First-principles data

According to r²SCAN+rVV10, Y2MoTe3O12 in Pnma has a net magnetization of 0.00 μB per atom.

According to r²SCAN+rVV10, Ag2GeTe4Zn in #82 has a κL along a at 300 K (BTE, r2SCAN) of 1.27 W/m·K, a b-axis lattice thermal conductivity at 300 K from the Boltzmann transport equation with r2SCAN of 1.27 W/m·K, a c-axis κ_lat at 300 K from first-principles Boltzmann transport (r²SCAN) of 1.24 W/m·K, a cutoff MFP giving half of the total lattice thermal conductivity at 300 K by the BTE with the r2SCAN meta-GGA of 45.5 nm, a mean κ_lat at 300 K with no phonon–isotope scattering (r2SCAN phonon BTE) of 1.27 W/m·K and a four-phonon contribution to the total scattering rate of heat-carrying phonons at 300 K (BTE, r2SCAN) of 26.7 %.

According to DFT-r2SCAN, Au3Li6Tl in #11 has an RMS Fermi velocity vF,rms of 5.59 10⁵ m/s, an intraband plasma frequency for a-axis polarisation of 3.35 eV, a plasma frequency ωp along b of 4.33 eV and an ωp,c of 3.07 eV.

According to DFT-r2SCAN, CSnTa2 in #194 has a net magnetization of 0.00 μB per atom.